According to GGA-PBEsol, LiLaBiAs (space group P4/nmm) has a volume of 24 A^3/atom. According to a learned potential, which relaxed it where DFT didn't, Li2MgRuPd2 (space group P-6m2) has an average atomic volume at the MLIP-relaxed geometry of 14.29 A^3/atom, a formation energy after relaxation with a machine-learned potential only of -0.135 eV atom⁻¹ and an energy relative to competing phases after MLIP-only relaxation of 292 meV/atom. According to r²SCAN+rVV10, KAsS2 (space group P2_1/c) (nonmagnetic calculation) has a mass per unit volume of 2.71 g/cm^3 and a cohesive energy per atom of 3.30 eV atom⁻¹. At the DD-r²SCANH with spin-orbit coupling level, LiSrSb (space group Pnma) shows an Eg^dir − Eg (DD-r2SCANH) of 0.00 eV. At the r2SCAN meta-GGA level, YPaAl2C3 (space group Cm) shows a mass per unit volume of 6.74 g/cm^3 and a cohesive energy per atom of 6.27 eV atom⁻¹. According to r2SCAN meta-GGA, TaSeS (space group P63/mmc) has a computed E_gap of 0.0 eV. When TaSeS (phase not stated) is measured, the band gap is 0 eV (a metal, no gap). At the r2SCAN meta-GGA level, La2CoNiGa (space group Imm2) shows a heat of formation of -0.3 eV atom⁻¹. At the r²SCAN+rVV10, from the Fermi surface level, NdYSbTe3 (space group Pmm2) shows an average plasma frequency of 4.87 eV.